| Crystal | Symmetry | System | Theory | Remark | Result |
|---|---|---|---|---|---|
| substitutional Ga on an Hf site near the amorphous HfO2/amorphous InGaZn4O7 interface | - | 0.7 Å into the amorphous HfO2 from interface 1, at a site bonded to 5 O | HSE06 hybrid DFT | one site in one model; a metastable level; this method missed its lab check; includes rebonding | vertical transition level relative to the a-InGaZn4O7 valence band maximum, q = 0 → -1 2.96 eV; structural relaxation energy after vertical charging, q = 0 to q = -1 1.89 eV; mass-weighted atomic displacement on charge capture or emission, ΔQ (0/-1) 10.3 amu^½ Å |
| indium monoarsenide (InAs) | F-43m | perfect 60° dislocation, Burgers vector 1/2⟨110⟩, line along ⟨110⟩, glide plane (111), core structure: glide set, with a 5/7 ring and a single period, dipole array with cores 21 Å apart | HSE06 on r2SCAN geometries | this method missed its lab check; the cell has little or no gap, so it may not be converged | highest occupied level relative to the bulk VBM, over both cores (bulk band gap 0.36 eV) 0.18 eV; lowest unoccupied level relative to the bulk VBM (over both cores, bulk band gap 0.36 eV) 0.39 eV |
| gaseous HfF2(NMe2)⁺ | - | singlet, cation of: (dimethylamido)difluorohafnium | ωB97X-D3(BJ) | - | energy of zero-point vibrations 2.360 eV |
| scandium trialuminide (Al3Sc) | Pm-3m | randomly placed Sc atoms on Al sites, 5.8 per 100 lattice sites, or 8% of the Al sites | DFT (PBEsol) | - | shortest Sc–Sc distance 2.89 angstrom; shortest Sc–Al distance 2.79 angstrom; shortest Al–Al distance 2.81 angstrom |
| beta-Ga2O3 | C2/m | Al on Ga's site, charge 0, on the Ga site with 6 O at 1.94 to 2.07 Å, atom: Ga with 6 O at 1.93 to 2.09 Å, 3.0 Å from the defect | r2SCAN meta-GGA | - | net Bader charge on Ga in the ground state 1.99 e; defect-induced change in the Bader charge on gallium -0.01 e |
| ABC-type thermal ALD of Ru on Ru(0001) (A = Ru3(CO)12, B = NH3, C = H2) | - | doses: 10 Pa for 2 s then 100 Pa for 10 s then 100 Pa for 10 s, with 5 s purges | a mean-field microkinetic model on RPBE//rev-vdW-DF2 (worse than guessing on published processes) | this model missed its lab check; the model has no sink for the precursor's carbon, so any that stays limits growth; unlimited, CVD-like growth from an endless supply of gas | net growth per cycle of ruthenium at a deposition temperature of 100 °C 1200 atoms/nm²; net growth per cycle of ruthenium at a deposition temperature of 200 °C 140000 atoms/nm²; net growth per cycle of ruthenium at a deposition temperature of 300 °C 150000 atoms/nm²; net growth per cycle of ruthenium at a deposition temperature of 400 °C 140000 atoms/nm² |
| gas-phase reaction GaMe2(NEt2) → GaMe2(NHEt) + C2H4 | - | - | transition-state theory on CCSD(T)//PBE0-D3(BJ) | not checked against measurements | log10(k∞/s⁻¹) at 200 °C -18.2; log10(k∞/s⁻¹) at 300 °C -12.6; log10(k∞/s⁻¹) at 400 °C -8.7 |
| Ti(NMe2)4 adsorbed on bare Ni(111) | - | coverage 1.20 per nm², intact | r2SCAN+rVV10 | - | Q_Bader(adsorbate), net -0.10 e; change in surface work function due to the adsorbate -1.98 eV; absolute Hirshfeld spin moment of the adsorbate 0.04 μ_B |
| gas-phase reaction SeMeBr → SeMe + Br | - | - | a collision-limit estimate on ωB97M(2)//PBE0-D3(BJ) | not checked against measurements | log₁₀ of the upper-bound high-pressure-limit rate coefficient in s⁻¹ at 200 °C -7.9; log₁₀ of the upper-bound high-pressure-limit rate coefficient in s⁻¹ at 300 °C -3.8; log₁₀ of the upper-bound high-pressure-limit rate coefficient in s⁻¹ at 400 °C -0.9 |
| gaseous Nb(SH)2⁺ | - | triplet, cation of: bis(sulfanyl)niobium | r2SCAN-D4//ωB97X-D3(BJ) | the singlet is spin-contaminated, so the true gap is probably about twice this | relative electronic energy of the singlet (triplet = 0) 0.28 eV |
| IrCl(ads) → Ir(ads) + Cl(ads) on mixed Al/Ir-terminated IrAl(110) | - | - | optB88-vdW//rev-vdW-DF2 | the same calculation in rev-vdW-DF2 missed its lab check | forward activation barrier from the adsorbed reactant 0.64 eV |
| amorphous SiO2 surface at a coverage of 4.1 OH per nm² | - | N atom (in H8NSi3; bonded to 3 Si) of the adsorbed product of the step O-H* + SiH3(NSi2H6) → O-SiH2(NSi2H6)* + H2, coverage 0.69 per nm² | r2SCAN+rVV10 | one small patch, and a learned potential made the glass; the surface is metastable, as it has a lower form; the product may have lower forms | min. N-Si bond distance 1.72 angstrom; longest N–Si bond length 1.75 angstrom; height above the topmost non-hydrogen atom of the adsorbate-free surface -0.1 angstrom |
| In-Ga-Zn oxide (amorphous, 2:1:1 metal atomic ratio) | - | Ga atom (bonded to 4 O; 2.67 Å from the defect) at interstitial H (charge +1; as a hydroxyl; nearest metals Zn at 2.5 Å, In at 2.5 Å, In at 2.6 Å, Ga at 2.7 Å and In at 3.1 Å) | LAK on r2SCAN geometries | such values missed their lab check; a learned potential made the glass | quadrupole interaction constant C_Q of the ⁷¹Ga nucleus 14.4 MHz |
| monoclinic HfO2 | P21/c | La on Hf's site, charge -1 | DFT (PBEsol) | - | shortest La–O interatomic distance 2.21 angstrom; radial force constant of the shortest La–O pair 8.2 eV/Å²; distance between La and its 2nd closest neighboring O atom 2.24 angstrom; La–O stretching force constant for the 2nd nearest O atom 6.8 eV/Å²; 3rd shortest La–O interatomic distance 2.29 angstrom; La–O bond-stretching force constant k (3rd closest O atom) 6.6 eV/Å² |
| clean a-InGaZnO4 slab | - | surface O atom (bonded to Ga, Zn and In, and to Zr of the adsorbate; 1.7 Å below the adsorbate-free surface's top heavy atom) beside intact adsorbed Zr(NMe2)4, coverage 0.86 per nm² | HSE06 ΔSCF on r2SCAN+rVV10 geometries | its lab check passed, but had no case like this; one small patch, and a learned potential made the glass; partly dissociated, with a bond stretched by over 18% | O 1s core-level binding energy (CLBE, from the surface's pre-adsorption vacuum level, aligned to one measured peak) 535.96 eV; XPS chemical shift of O 1s from the substrate component -0.09 eV |
| RhAl(110), Al/Rh-terminated: cyclo[CH2CH2CH2CH2CH]* → cyclo[CH2CH2CH2CHCH]* + H* | - | - | r2SCAN+rVV10//rev-vdW-DF2 | the same calculation in rev-vdW-DF2 missed its lab check | forward activation barrier from the adsorbed reactant 0.32 eV |
| F⁻ attack on a NbO(OH)2-ONbO(OH)2 cluster representing Nb2O5 with Nb–O bond rupture in aqueous medium | - | 3 further explicit waters, etchant at 1 mol/L, a path on which the metal first binds the new group | ωB97M-V/SMD//B3LYP-D4 | this method missed its lab check; the metal has fewer neighbors than in many solids, so may react far more easily than its film; the metal may hold too few waters; ωB97M-V's barriers on metals are below measured ones; forms with a further bridge, which can be much lower, were left out | gas-phase electronic energy component of the Gibbs free energy of activation at 25 °C 33.4 kJ mol⁻¹; implicit solvation term in ΔG‡ (25 °C) 14.6 kJ mol⁻¹; ZPE contribution to ΔG‡ at 25 °C 1.3 kJ mol⁻¹; thermal enthalpy part of the Gibbs energy barrier at 25 °C -4.0 kJ mol⁻¹; entropy correction (-TΔS) to the Gibbs activation energy at 25 °C 7.1 kJ mol⁻¹ |
| the gas-phase ligand exchange CuCl + AlH3 → CuH + AlH2Cl | - | - | PW6B95-D3(BJ)//ωB97X-D3(BJ) | not checked against measurements | ΔH of reaction at 298 K -44.3 kJ mol⁻¹ |
| Hf0.5Zr0.5O2:(Y,Ta) in the polar Pca2₁ phase, on 6.25% and 6.25% of cation sites respectively | - | (001) film at -2% biaxial strain, one quasi-random Hf14Zr14Y2Ta2O64 cell | r2SCAN+rVV10 | not checked against measurements | a-axis lattice constant 5.150 angstrom; cell parameter b 4.949 angstrom; c-axis lattice constant 5.143 angstrom |
| body-centered cubic elemental lithium | - | r2SCAN structure | LAK + Boltzmann transport with a constant mean free path | the same calculation in r2SCAN missed its lab check | ordinary RH at 295 K (low-field limit, negative if electron-like) -1.31 ×10⁻¹⁰ m³/C |
| unpassivated clean GaN(11-20) surface | - | reaction Mg (adatom) + Ga (top layer) → Mg (top layer) + Ga (adatom) (incorporation of an adatom), 1.14 nm² cell | RPBE//r2SCAN+rVV10 | not checked against measurements | incorporation energy (negative if favorable) -0.87 eV |
| Pca2₁ ZrO2 with an uncompensated oxygen-vacancy concentration of 1.56% of the O sublattice | - | (001) film at -2% biaxial strain, Zr32O63 cell | DFT (PBEsol) | not checked against measurements | orientationally averaged static dielectric constant, clamped cell 24.7; low-frequency dielectric constant along the growth direction at constant strain 26.6; mean optical dielectric constant 5.78; static k value along the long a-axis at fixed strain 21.4; static relative permittivity εr along the b axis at constant strain 26.1; low-frequency dielectric constant along [001], the polar axis, at constant strain 26.6 |
| bromellite (beryllium monoxide) | - | boron interstitial | DD-RSH-CAM | a lower state may be missing; the guest may have taken a host atom's site; the host's gap may be too wide; this method missed its lab check | (+3/+1) thermodynamic transition level above the valence band edge 6.05 eV; (+3/+1) thermodynamic transition level below the conduction band edge 5.62 eV |
| In-Ga-Zn oxide (amorphous, 3:1:1 metal atomic ratio) | - | O atom (of a hydroxyl; neighbours Ga at 2.04 Å (which has 5 O), In at 2.28 Å (5 O), In at 2.34 Å (6 O); H at 0.979 Å; 0.98 Å from the defect) at interstitial H (charge +1; as a hydroxyl; nearest metals Ga at 2.5 Å, Zn at 2.6 Å, In at 2.7 Å, In at 2.9 Å and In at 3.1 Å) | r2SCAN meta-GGA | not checked against measurements; a learned potential made the glass; without the cell's charged background, about 0.2 eV higher per unit of positive charge; with the core hole its sign may differ | initial-state O 1s core-level shift (CLS) from the mean O binding energy in the defect-free film 1.36 eV; initial-state contribution to the O 1s binding energy shift, referenced to the same atom with no defect present 1.40 eV |